Calculations on Na2HfSnS4 [P2/m, monoclinic] with HSE06 yield a calculated smallest valence-to-conduction band separation at the same k-point of 0.69 eV, a calculated fundamental gap including spin–orbit effects of 0.47 eV and a calculated lowest direct energy gap with spin–orbit effects of 0.69 eV.